Cl on S's site with added H (charge +1; spin moment 1 μB; 0.6 Å into the monolayer MoS2 from the interface; nearest its centre are Cl at 1.4 Å, H at 1.4 Å and O at 1.9 Å) in a stack of amorphous HfO2 on monolayer MoS2 was studied in PBEsol on HSE06+D3(BJ) geometries (remark: atoms' shifts narrowly missed their lab check; one small model of the interface), where its defect-induced S 2p BE shift in the initial-state approximation (one atom, 3.2 Å from the defect center) equals 0.15 eV, its defect-induced S 2p BE shift in the initial-state approximation (one atom, 3.9 Å from the defect center) equals 0.11 eV, its defect-induced Hf 4f BE shift in the initial-state approximation (one atom, 4.0 Å from the defect center) equals 0.44 eV, its defect-induced O 1s BE shift in the initial-state approximation (one atom, 4.1 Å from the defect center) equals 0.19 eV, its defect-induced Mo 3d BE shift in the initial-state approximation (one atom, 4.1 Å from the defect center) equals -0.23 eV and its defect-induced S 2p BE shift in the initial-state approximation (one atom, 4.2 Å from the defect center) equals 0.10 eV. gaseous Ti(NMe2)3(SMe)⁺ (doublet, cation of: tris(dimethylamido)(methanethiolato)titanium) was studied in ωB97X-D3(BJ), where its shortest central atom–ligand distance d(Ti–N) equals 1.836 Å, its longest Ti–N distance from the central atom to a ligand equals 2.086 Å, its Ti–S separation equals 2.257 Å, its minimum N-Ti-N angle equals 99 degrees, its widest N–Ti–N angle equals 115 degrees and its smallest N–Ti–S bond angle equals 106 degrees. One triplet O2 molecule in amorphous ZrSiO4 network (at one cell's bottleneck, in a ring of 1 Zr, 5 Si and 6 O atoms, centred 1.55 Å from the nearest atom of the undisturbed glass, closest contact O to Zr 2.33 Å) was studied in rev-vdW-DF2 on r2SCAN+rVV10 geometries (remark: not checked against measurements; a learned potential made the glass; the search can miss sites where the gas takes an electron or reacts; a lower path may be missing), where its activation energy of permeability (peak of the lowest-barrier path across the glass, gas-phase reference) equals 2.09 eV and its energy barrier for diffusion along the easiest path through the glass (highest point minus lowest-energy site) equals 2.20 eV. Within HSE06 hybrid DFT, Re_Si in α-quartz silicon(IV) oxide (#154) (charge +2, spin 1/2, about C2 symmetry, nucleus: Si with 4 O at 1.58 to 1.72 Å, 3.27 Å from the atom with the most spin, mean of 2 alike) is found to have a ∫(ρ↑ − ρ↓) dV over the atom's Voronoi cell of 0.004 electrons, a local s-channel spin population (PAW-sphere projection) of 0.001 electrons, a Np↑ − Np↓ in the atom's PAW sphere of 0.003 electrons and a d contribution to the site's PAW-sphere spin magnetisation of 0.001 electrons. Within RPBE ΔSCF on r2SCAN+rVV10 geometries, an N atom (bonded to 2 H and C, and to Ru of the surface) of intact adsorbed (3-aminopropyl)triethoxysilane on Ru(0001)-p(2×2)-O (θ = 1/4, hcp sites) (surface coverage 0.57 nm⁻²) (remark: not checked against measurements) is found to have a core-level N 1s binding-energy shift (relative to N bonded to 2 H and C in gaseous APTES, after adding the adsorbate-free surface's work function) of 0.23 eV. Within binary-encounter-Bethe (BEB) theory on Hartree-Fock orbitals with an ωB97M-V threshold, gaseous P(OEt)3 (name: triethoxyphosphine) (remark: this method missed its lab check) is found to have a maximum total electron-impact ionization cross section of 22.7 Å². Within r2SCAN+rVV10, the Ni adatom on freestanding monolayer β-antimonene (remark: depends on the cell's size; such values missed their lab check) is found to have a (0/+1) CTL above the VBM of -0.13 eV, a (0/+1) CTL below the CBM of 1.63 eV and a (+1/0) charge transition level relative to the vacuum level of -5.20 eV. The reaction B-N + HBr → B-Br + H-N of one molecule with one B-N bond in H-containing amorphous SiBCN (8 at.% H, simulated as Si28B24N54C8H10) (for one typical 1.44 Å bond joining the target B (neighbors: 2 N, 1 C) to the leaving N (neighbors: 1 H, 2 B, angles to this bond 104° and 114°)) was studied in r2SCAN+rVV10 (remark: this method missed its lab check on reaction energies; the glass is a bond-switching model; this glass's gap and easiest reactions may be those of defects; the molecule splits at another bond first), where its net reaction energy E_rxn (reference: molecule in vacuum and empty glass matrix, negative values favorable) equals -0.69 eV. Within rev-vdW-DF2//r2SCAN+rVV10, the reaction Cl* → Cl(g) (desorption of a radical) at a surface In atom on otherwise unpassivated InP(110) surface (one P neighbor left uncapped, A_cell = 1.47 nm²) (remark: not checked against measurements) is found to have an energy cost of desorption of 2.43 eV. Al in place of Mo at the CSL interface of tetragonal MoSi2(110) with β-Si3N4(0001) (0.53 nm² of interface per solute atom, surface cell ratio 3:1, relative rotation 29.9°, residual Si3N4 strain 3.1% / 2.8%) was studied in RPBE (remark: the same calculation in r2SCAN missed its lab check; an idealized interface, with no sites tried inside the Si3N4; the fracture surfaces are metastable; holds only for this coverage, as the guest rebuilds the face; includes a transfer of charge that parted faces wouldn't have), where its ΔW_sep per solute atom (Rice-Wang), solute on the Si3N4 fracture surface, negative for embrittlement equals -0.75 eV. Ru_i in 4H-carborundum (4H polytype, charge +1, spin 1/2, about Cs symmetry, nucleus: Si with 4 C at 1.78 to 2.02 Å and 1 Ru at 2.14 Å, 2.14 Å from the atom with the most spin) was studied in PBEsol on HSE06 geometries (remark: the isotropic part lacks core polarization), where its ²⁹Si a_iso equals -4.59 MHz and its silicon-29 dipolar hyperfine coupling constant (A∥ − A_iso)/2 equals -6.75 MHz. the reaction Ir(MeCp)(cod)* → Ir(cyclo[CCH2CH2CHCHCH2CH2CH])(MeCp)* + H* on Ir(111) precovered with 5.0 O per nm² (1.61 nm² cell, cod: 1,5-cyclooctadiene) was studied in RPBE//rev-vdW-DF2 (remark: this method puts whole depositions too far uphill; an adsorbate's ring lies on the surface, and has nearly left its metal), where its reaction energy at infinite separation of the adsorbed species equals 0.17 eV. Within ωB97X-D3(BJ), the gas-phase reaction HfCl4 + Si(OH)3(Si(OH)3) → Hf(Si(OH)3)Cl3 + SiCl(OH)3 (second reactant: a molecular model of an oxygen vacancy, which is an Si-Si bond; surface modeled: silica) (remark: the new group bends back onto the metal, which a surface may not allow) is found to have a Hf-Si distance (new bond, first product) of 2.63 Å, a MBO of the newly formed Hf–Si bond in product 1 of 0.88 and a Hirshfeld charge of Hf in the first product of 0.56 e. the gas-phase silylation ReCl5 + SiH2Cl2 → Re(SiHCl2)Cl4 + HCl was studied in PBE0-D3(BJ) on a saddle from the learned potential OrbMol-v2 (remark: not checked against measurements; DFT didn't confirm this saddle; strong spin-orbit coupling is left out), where its relative electronic energy of the TS, triplet path, referenced to infinitely separated reactants equals 92.1 kJ/mol. Within r2SCAN meta-GGA, an In atom (bonded to 6 O; 3.69 Å from the defect) at interstitial H (charge -1; as a hydroxyl; nearest metals In at 2.6 Å, Ga at 2.8 Å, In at 2.9 Å, Ga at 3.0 Å and In at 3.1 Å) in amorphous multicomponent oxide with In, Ga and Zn cations in a mole ratio of 2:3:1 (remark: such values missed their lab check, which had only other elements; a learned potential made the glass; metals trap two of the electrons, and in HSE06 such forms are almost never as stable as charge +1; includes a lasting rearrangement of the glass) is found to have an indium-115 quadrupolar coupling C_Q of -104 MHz and an electric field gradient asymmetry parameter of 0.80. Within LAK on r2SCAN geometries, an O atom (bonded to 2 In and 1 Ga at 1.84 to 2.10 Å) in amorphous In-Ga oxide (In:Ga = 2:1) (defect-free, quenched sample 7) (remark: such values missed their lab check; a learned potential made the glass) is found to have a ¹⁷O quadrupole coupling C_Q (eQV_zz/h) of 5.00 MHz.